formula; space group; system; theory; remark; isotropic ¹⁷O hyperfine coupling a [MHz]; axial ¹⁷O hyperfine coupling b (A∥ = a + 2b) [MHz]; quadrupole coupling eQVzz/h of ¹⁷O [MHz]; net spin on the atom (in its Voronoi cell) [electrons]
monoclinic zirconium dioxide; -; carbon-hafnium pair (C_O–Hf_Zr), charge +3, spin 1/2, on the O site with 3 Zr at a mean 2.09 Å, about C1 symmetry, nucleus: O with 4 Zr at 2.10 to 2.32 Å, 4.22 Å from the atom with the most spin; DD-PBE0 on HSE06 geometries; -; -6.91; -2.21; 0.71; 0.015
HZO; Pc, No. 7; yttrium-hydrogen pair (Y_Zr–H_i), polar orthorhombic phase, Hf and Zr in alternate (001) planes, charge -1, spin 1/2, about C1 symmetry, nucleus: O with 1 H at 1.01 Å, 2 Hf at 2.11 to 2.25 Å and 1 Y at 2.36 Å, 3.32 Å from the atom with the most spin; PBEsol on HSE06 geometries; this charge is never the stable one; -76.5; -10.1; -5.78; 0.064